Computed values

breakdown of CCHCHCHCO already adsorbed on platinum (111) into CHCHCHC* and CO* by harmonic transition-state theory on optB88-vdW//rev-vdW-DF2 (remark: the same calculation in rev-vdW-DF2 missed its lab check on barriers) => log10 of the forward rate coefficient in s⁻¹ at 200 °C 9.8, log10 of the forward rate coefficient in s⁻¹ at 300 °C 10.6, log10 of the forward rate coefficient in s⁻¹ at 400 °C 11.1, log₁₀(k_−1/s⁻¹), reverse step, per site with θ = 1 for each reacting adsorbate, T = 300 °C 4.8
HCOOH* → CHOH* + O* on Rh(111) precovered with 9.9 F/nm², A = 1.01 nm² by harmonic transition-state theory on r2SCAN+rVV10//rev-vdW-DF2 (remark: the same calculation in rev-vdW-DF2 missed its lab check on clean surfaces' barriers; the barrier may be too high, as the path starts above the reactants' lowest state; only an estimate, as no saddle converged; the slab's lower magnetic state isn't used) => log10 of the forward rate coefficient in s⁻¹ at 200 °C -14.7, log10 of the forward rate coefficient in s⁻¹ at 300 °C -10.0, log10 of the forward rate coefficient in s⁻¹ at 400 °C -6.6, log₁₀(k_−1/s⁻¹), reverse step, per site with θ = 1 for each reacting adsorbate, T = 300 °C -3.1, common logarithm of the reaction probability per surface collision from the gas phase at 300 °C, layer blocking not included -13.1
the reaction cyclo[C(CF3)CHC(CF3)OSiHO]* → cyclo[C(CF3)CHC(CF3)OSiO]* + H* on Ir(111) by harmonic transition-state theory on r2SCAN+rVV10//rev-vdW-DF2 (remark: the same calculation in rev-vdW-DF2 missed its lab check on barriers; the saddle is mainly another motion than the bond's breaking) => log10 of the forward rate coefficient in s⁻¹ at 200 °C 4.6, log10 of the forward rate coefficient in s⁻¹ at 300 °C 6.1, log10 of the forward rate coefficient in s⁻¹ at 400 °C 7.2, log₁₀(k_−1/s⁻¹), reverse step, per site with θ = 1 for each reacting adsorbate, T = 300 °C 7.0
reaction Ni(CH2CHCH2)(Cp)* → Ni(cyclo[CCHCHCHCH])(CH2CHCH2)* + H* on Ni/Si-terminated NiSi(111) precovered with 5.2 Cl per nm², A = 1.16 nm² by harmonic transition-state theory on rev-vdW-DF2 (remark: this method missed its lab check on clean surfaces' barriers; the layer rearranges into a higher form than its reference, and a lower one may exist; the search may have missed a lower arrangement of the layer; may be too fast, as any rise to the separated fragments isn't counted) => log10 of the forward rate coefficient in s⁻¹ at 200 °C 1.7, log10 of the forward rate coefficient in s⁻¹ at 300 °C 3.4, log10 of the forward rate coefficient in s⁻¹ at 400 °C 4.6, common logarithm of the reaction probability per surface collision from the gas phase at 300 °C, layer blocking not included -8.0
reaction cyclo[CCHCHCHCH]* → CHCHCHCHC* on Si/Ti-terminated C54-TiSi2(131) (axes a < b < c) by harmonic transition-state theory on rev-vdW-DF2 (remark: this method missed its lab check on barriers) => log10 of the forward rate coefficient in s⁻¹ at 200 °C -3.7, log10 of the forward rate coefficient in s⁻¹ at 300 °C -0.7, log10 of the forward rate coefficient in s⁻¹ at 400 °C 1.5, log10 of the reverse rate constant in s⁻¹ at 300 °C 3.1
HCHO* → CH₂* + O* on Ru(0001) precovered with 11.8 F/nm², A = 1.02 nm² by harmonic transition-state theory on optB88-vdW//rev-vdW-DF2 (remark: the same calculation in rev-vdW-DF2 missed its lab check on clean surfaces' barriers; the barrier may be far too high, as the path may not begin at the reactant's lowest pose) => log10 of the forward rate coefficient in s⁻¹ at 200 °C -10.5, log10 of the forward rate coefficient in s⁻¹ at 300 °C -6.6, log10 of the forward rate coefficient in s⁻¹ at 400 °C -3.8, log₁₀(k_−1/s⁻¹), reverse step, per site with θ = 1 for each reacting adsorbate, T = 300 °C 1.0, common logarithm of the reaction probability per surface collision from the gas phase at 300 °C, layer blocking not included -12.9
loss of one I from SiI₂OC(CH₃)(CHC(CH₃)(O))* to form SiIOC(CH₃)(CHC(CH₃)(O))* and I* on mixed Co/Si-terminated CoSi₂(110) by harmonic transition-state theory on optB88-vdW//rev-vdW-DF2 (remark: the same calculation in rev-vdW-DF2 missed its lab check on barriers) => log10 of the forward rate coefficient in s⁻¹ at 200 °C 11.7, log10 of the forward rate coefficient in s⁻¹ at 300 °C 11.8, log10 of the forward rate coefficient in s⁻¹ at 400 °C 11.9, log₁₀(k_−1/s⁻¹), reverse step, per site with θ = 1 for each reacting adsorbate, T = 300 °C 10.1
reaction SiH3N(CH3)2* → N(CH3)2* + SiH3* on Si-terminated MnP-type RhSi(011) (axes b < a < c) precovered with 10.1 F per nm², A = 1.58 nm² by harmonic transition-state theory on rev-vdW-DF2 (remark: this method missed its lab check on clean surfaces' barriers; the surface itself rearranges; the layer rearranges into a lower form than its reference; it may split as it lands; the layer has a lower arrangement that the search missed; the barrier may be far too high, as the path may not begin at the reactant's lowest pose; counts from the reactant's rearranged layer; the top may be too high, as its layer is in a higher form than the reactant's; may include a further rebuilding of the surface; only an estimate, as no saddle converged; may be too fast, as any rise to the separated fragments isn't counted; further bonds break past the saddle) => log10 of the forward rate coefficient in s⁻¹ at 200 °C 8.5, log10 of the forward rate coefficient in s⁻¹ at 300 °C 9.0, log10 of the forward rate coefficient in s⁻¹ at 400 °C 9.4
reaction Mo(C6H6)2* → Mo(cyclo[CCHCHCHCHCH])(C6H6)* + H* on Mo/N-terminated β-Mo2N(001) by harmonic transition-state theory on rev-vdW-DF2 (remark: this method missed its lab check on barriers; an adsorbed state has a lower form, perhaps behind a barrier) => log10 of the forward rate coefficient in s⁻¹ at 200 °C 11.1, log10 of the forward rate coefficient in s⁻¹ at 300 °C 11.5, log10 of the forward rate coefficient in s⁻¹ at 400 °C 11.8
reaction AlH3(N(CH3)3)* → AlH3* + N(CH3)3* on Al-terminated Al3Ta(110) precovered with 7.2 Br per nm², A = 1.4 nm² by harmonic transition-state theory on rev-vdW-DF2 (remark: this method missed its lab check on clean surfaces' barriers; the surface itself rearranges; the layer has a lower arrangement that the search missed; may include a further rebuilding of the surface; the saddle is mainly another motion than the bond's breaking; may be too fast, as any rise to the separated fragments isn't counted) => log10 of the forward rate coefficient in s⁻¹ at 200 °C 6.0, log10 of the forward rate coefficient in s⁻¹ at 300 °C 7.2, log10 of the forward rate coefficient in s⁻¹ at 400 °C 8.1
the reaction Al(Me-amd)Cl* → AlCl* + Me-amd* on Al-terminated Ni2Al3(10-11), Me-amd: N,N'-dimethylacetamidinate by harmonic transition-state theory on optB88-vdW//rev-vdW-DF2 (remark: the same calculation in rev-vdW-DF2 missed its lab check on barriers) => log10 of the forward rate coefficient in s⁻¹ at 200 °C 4.9, log10 of the forward rate coefficient in s⁻¹ at 300 °C 6.5, log10 of the forward rate coefficient in s⁻¹ at 400 °C 7.6, log₁₀(k_−1/s⁻¹), reverse step, per site with θ = 1 for each reacting adsorbate, T = 300 °C 6.2
reaction MoHCp2* → MoCp2* + H* on Si-terminated hexagonal MoSi2(10-11) by harmonic transition-state theory on RPBE//rev-vdW-DF2 (remark: the surface itself rearranges) => log10 of the forward rate coefficient in s⁻¹ at 200 °C 10.2, log10 of the forward rate coefficient in s⁻¹ at 300 °C 10.7, log10 of the forward rate coefficient in s⁻¹ at 400 °C 11.1, log₁₀(k_−1/s⁻¹), reverse step, per site with θ = 1 for each reacting adsorbate, T = 300 °C 4.5
reaction Al(C2H5)(Cp)* → Al(Cp)* + C2H5* on Al/Co-terminated CoAl(110) by harmonic transition-state theory on optB88-vdW//rev-vdW-DF2 (remark: the same calculation in rev-vdW-DF2 missed its lab check on barriers; an adsorbate's ring lies on the surface, and has nearly left its metal) => log10 of the forward rate coefficient in s⁻¹ at 200 °C 0.2, log10 of the forward rate coefficient in s⁻¹ at 300 °C 2.2, log10 of the forward rate coefficient in s⁻¹ at 400 °C 3.6
Zr(C₂H₅)Br₃* → Zr(C₂H₄)Br₃* + H* step on Al-terminated D0₂₃-ZrAl₃(110) by harmonic transition-state theory on optB88-vdW//rev-vdW-DF2 (remark: the same calculation in rev-vdW-DF2 missed its lab check on barriers; the barrier may be too low, as DFT didn't follow the whole path) => log10 of the forward rate coefficient in s⁻¹ at 200 °C 6.5, log10 of the forward rate coefficient in s⁻¹ at 300 °C 7.7, log10 of the forward rate coefficient in s⁻¹ at 400 °C 8.5, log₁₀(k_−1/s⁻¹), reverse step, per site with θ = 1 for each reacting adsorbate, T = 300 °C 6.4
the reaction C2H4* → CH2CH* + H* on Si-terminated HfSi(210) (axes b < c < a) by harmonic transition-state theory on rev-vdW-DF2 (remark: this method missed its lab check on barriers) => log10 of the forward rate coefficient in s⁻¹ at 200 °C 5.9, log10 of the forward rate coefficient in s⁻¹ at 300 °C 6.9, log10 of the forward rate coefficient in s⁻¹ at 400 °C 7.6, log₁₀(k_−1/s⁻¹), reverse step, per site with θ = 1 for each reacting adsorbate, T = 300 °C 5.8, log10 of the probability of reaction per surface impingement from the gas at 300 °C -1.7
the reaction Al(CH3)3Cl* + NiCl* → Al(CH3)2Cl* + Ni(CH3)Cl* on Al-terminated NiAl(100) by harmonic transition-state theory on RPBE//rev-vdW-DF2 (remark: a bond is so stretched that an adsorbate may be little more than its pieces; the saddle has no imaginary mode on a rigid slab; close to its periodic image, so may depend on the cell's size) => base-10 logarithm of the per-site forward rate constant in s⁻¹ at 200 °C and unit coverages 4.3, base-10 logarithm of the per-site forward rate constant in s⁻¹ at 300 °C and unit coverages 5.8, base-10 logarithm of the per-site forward rate constant in s⁻¹ at 400 °C and unit coverages 6.9
the reaction CH3N(CH2)CH3* → CH3N(CH)CH3* + H* on Al/Cu-terminated θ-CuAl2(101) by harmonic transition-state theory on r2SCAN+rVV10//rev-vdW-DF2 (remark: the same calculation in rev-vdW-DF2 missed its lab check on barriers) => log10 of the forward rate coefficient in s⁻¹ at 200 °C 3.7, log10 of the forward rate coefficient in s⁻¹ at 300 °C 5.6, log10 of the forward rate coefficient in s⁻¹ at 400 °C 7.0, log₁₀(k_−1/s⁻¹), reverse step, per site with θ = 1 for each reacting adsorbate, T = 300 °C 8.5
the reaction Hf(N(CH3)2)4* + H* → Hf(N(CH3)2)3* + HN(CH3)2* on Hf/N-terminated HfN(100) by harmonic transition-state theory on optB88-vdW//rev-vdW-DF2 (remark: the same calculation in rev-vdW-DF2 missed its lab check on barriers; the saddle is only one stage's, and another may be higher; a lower minimum lies just before the saddle; DFT didn't follow the whole path) => base-10 logarithm of the per-site forward rate constant in s⁻¹ at 200 °C and unit coverages -7.2, base-10 logarithm of the per-site forward rate constant in s⁻¹ at 300 °C and unit coverages -3.8, base-10 logarithm of the per-site forward rate constant in s⁻¹ at 400 °C and unit coverages -1.5
reaction Mo(CH2CHCH2)Cp(CO)2* → Mo(CH2CHCH2)Cp(CO)* + CO* on Mo(110) precovered with 11.4 O per nm², A = 1.75 nm² by harmonic transition-state theory on rev-vdW-DF2 (remark: this method missed its lab check on clean surfaces' barriers; the layer rearranges into a higher form than its reference, and a lower one may exist; the layer has a lower arrangement that the search missed; only an estimate, as no saddle converged; may be too fast, as any rise to the separated fragments isn't counted) => log10 of the forward rate coefficient in s⁻¹ at 200 °C -0.3, log10 of the forward rate coefficient in s⁻¹ at 300 °C 1.8, log10 of the forward rate coefficient in s⁻¹ at 400 °C 3.3
reaction Ni(CH2CHCH2)(Cp)* → Ni(Cp)* + CH2CHCH2* on Si-terminated NiSi2(111) precovered with 2.6 N(CH3)2 per nm², A = 1.15 nm² by harmonic transition-state theory on r2SCAN+rVV10//rev-vdW-DF2 (remark: the same calculation in rev-vdW-DF2 missed its lab check on clean surfaces' barriers; may be too fast, as any rise to the separated fragments isn't counted) => log10 of the forward rate coefficient in s⁻¹ at 200 °C 9.1, log10 of the forward rate coefficient in s⁻¹ at 300 °C 9.9, log10 of the forward rate coefficient in s⁻¹ at 400 °C 10.5, common logarithm of the reaction probability per surface collision from the gas phase at 300 °C, layer blocking not included 0.0
the reaction Ti(N(CH3)2)2Cl2* + H* → Ti(N(CH3)2)Cl2* + HN(CH3)2* on Si/Ti-terminated Ti5Si3(0001) by harmonic transition-state theory on rev-vdW-DF2 (remark: this method missed its lab check on barriers; the program warned about an electronic state; the barrier may be far too high, as the path may not begin at the reactant's lowest pose) => base-10 logarithm of the per-site forward rate constant in s⁻¹ at 200 °C and unit coverages -6.9, base-10 logarithm of the per-site forward rate constant in s⁻¹ at 300 °C and unit coverages -3.2, base-10 logarithm of the per-site forward rate constant in s⁻¹ at 400 °C and unit coverages -0.7, log₁₀(k_−1/s⁻¹), reverse step, per site with θ = 1 for each reacting adsorbate, T = 300 °C 1.9
decomposition of chemisorbed or physisorbed HCO to surface-bound CO and H on Al/Ru-terminated RuAl(110) by harmonic transition-state theory on r2SCAN+rVV10//rev-vdW-DF2 (remark: the same calculation in rev-vdW-DF2 missed its lab check on barriers; the slab's lower magnetic state isn't used) => log10 of the forward rate coefficient in s⁻¹ at 200 °C 8.5, log10 of the forward rate coefficient in s⁻¹ at 300 °C 9.4, log10 of the forward rate coefficient in s⁻¹ at 400 °C 10.0, log₁₀(k_−1/s⁻¹), reverse step, per site with θ = 1 for each reacting adsorbate, T = 300 °C -0.7
the reaction Sc(MeCp)* + H* → Sc* + MeCpH* on Sc/Si-terminated ScSi(010) (axes c < a < b), MeCpH: 1-methylcyclopentadiene by harmonic transition-state theory on rev-vdW-DF2 (remark: this method missed its lab check on barriers; the saddle is only one stage's, and another may be higher; a lower path, on which other bonds change too, may exist; DFT didn't follow the whole path) => base-10 logarithm of the per-site forward rate constant in s⁻¹ at 200 °C and unit coverages -14.2, base-10 logarithm of the per-site forward rate constant in s⁻¹ at 300 °C and unit coverages -9.5, base-10 logarithm of the per-site forward rate constant in s⁻¹ at 400 °C and unit coverages -6.1, log₁₀(k_−1/s⁻¹), reverse step, per site with θ = 1 for each reacting adsorbate, T = 300 °C 7.1
the reaction SiF3I* → SiF3* + I* on Si-terminated ZrSi2(021) (axes c < a < b) by harmonic transition-state theory on optB88-vdW//rev-vdW-DF2 (remark: the same calculation in rev-vdW-DF2 missed its lab check on barriers; the saddle is mainly another motion than the bond's breaking) => log10 of the forward rate coefficient in s⁻¹ at 200 °C 11.0, log10 of the forward rate coefficient in s⁻¹ at 300 °C 11.2, log10 of the forward rate coefficient in s⁻¹ at 400 °C 11.3, log₁₀(k_−1/s⁻¹), reverse step, per site with θ = 1 for each reacting adsorbate, T = 300 °C -3.6, log10 of the probability of reaction per surface impingement from the gas at 300 °C -1.2